[rev-vdW-DF2//r²SCAN+rVV10] CF2 adsorbed at the bare (100) facet of MgO, coverage 0.71 per nm², reacted: split into CO (with O from the surface, on Mg) and 2 × F (on Mg), 2 C-F bonds opened (remark: not checked against measurements; other products may be lower): reaction energy for chemisorption from the gas, with reaction at the surface (negative = exothermic) = -3.62 eV
[RPBE-D3//r²SCAN+rVV10] RuCp2 adsorbed on Ge(100)-(2×1), with one OH and one H on each dimer, and every OH on the same side of the row, coverage 0.78 per nm², intact (remark: not checked against measurements): ΔE_ads (negative means binding) = -0.63 eV
[optB88-vdW//rev-vdW-DF2] H-transfer step from adsorbed CH2COH to the Ir(111) surface, CH2COH* → CH2CO* + H* (remark: the same calculation in rev-vdW-DF2 missed its lab check): E_a from the adsorbed reactant = 0.61 eV
[RPBE//r²SCAN+rVV10] bare Ru(0001), butanoic acid adsorbed, 1.01 nm² cell (remark: not checked against measurements): ΔE_ads for the molecularly adsorbed state (negative = stable) = -0.06 eV